{"compound": "rutile stannic oxide", "space_group": "P42/mnm, No. 136", "system": "Ag_Sn center, charge -1, spin 1, about D2h symmetry, nucleus: Sn with 6 O at 2.02 to 2.08 Å, 3.72 Å from the atom with the most spin, mean of 4 alike", "method": "HSE06", "remark": "the isotropic part lacks core polarization", "principal ¹¹⁹Sn hyperfine coupling constant of smallest magnitude [MHz]": -1.55, "¹¹⁹Sn HFC tensor principal value (second largest in magnitude) [MHz]": -1.64, "principal ¹¹⁹Sn hyperfine coupling constant of largest magnitude [MHz]": -9.91}